Calculated properties

AgPd9Ta2(001) surface (space group I4/mmm); r2SCAN; surface energy per unit area 1.37 J/m2
BiGeTe3 (space group R-3); r²SCAN+D4; exfoliation energy 14.1 meV Å⁻²; exfoliation energy without dispersion correction 4.45 meV Å⁻²
Lu16Bi15NbO48 (space group P1); r2SCAN (remark: the magnetic order is undecided); max. atomic moment 0.89 μB; magnetization 0.02 T; magnetic energy difference ΔE = E_other − EFM (lowest-energy other order) 0.0 meV per magnetic atom
BNbTa (space group Cmcm); r2SCAN; average volume per atom 13.7 Å3/atom
Ag2S3SiTeZn(010) surface (space group Cm); the study of adsorption in HSE06 (starting from r²SCAN's structures); HSE06 adsorption energy of CO -0.24 eV
Br7Nb3S (space group P3m1), H at an interstitial site; the study of a defect (r²SCAN+rVV10, against HSE06's band edges); ΔHf of the defect at EF = E_VBM + Eg/2 in its most favorable growth limit 1.44 eV
Ag3ZnF6 (space group P21/c); r2SCAN; magnetic moment 0.00 Bohr magnetons per atom
Ir2Mn (space group Cmmm); r2SCAN; Wulff-shape surface energy Σγ_hkl A_hkl/ΣA_hkl 2.44 J/m2; flatness of the equilibrium crystal shape 1.03; crystal elongation from the Wulff construction 1; ECS sphericity 0.93; E_form (5 nm NP) -0.030 eV per atom
FeSb2Y6 (space group P-62m); r²SCAN+rVV10; calculated band gap 0.00 eV
NaNbS2 (space group P63/mmc); r2SCAN; density ρ 4.18 g/cm^3; E_compound − E_competing phases -53 meV per atom; E_coh per atom 4.79 eV per atom
LuVO4 (space group C2/m); HSE06; formation enthalpy -3.03 eV per atom
As4BaMn4Na (space group P4/mmm); r2SCAN; density ρ 5.23 g/cm^3; E_compound − E_competing phases 27 meV per atom; E_coh per atom 3.51 eV per atom; density of states at the Fermi level 0.16 per eV per atom